First-principles data

With DFT (r2SCAN), we obtain for Cs4(CN)I3 in Cm a volume of 41.4 Å³ per atom.